Calculated properties

Al2Ti (space group Immm); PBE; density 3.441 g/cc; average nearest-neighbor distance 2.781 angstrom; a 2.818 angstrom; unit-cell parameter b 3.747 angstrom; lattice parameter c 9.309 angstrom; mean bond length between the Ti site and its 12 nearest neighbours 2.870 angstrom [experimental value: Al2Ti (I41/amd): density = 3.512 g/cm³ (X-ray density)]
ordered Hf0.5Ti0.5Si (space group P21/m), +1.6% equibiaxial strain in (001), other strain components zero; PBEsol; average nearest-neighbor distance 2.549 angstrom; shortest Ti nearest-neighbour distance 2.606 angstrom; longest Ti–neighbour distance in the first coordination sphere 2.846 angstrom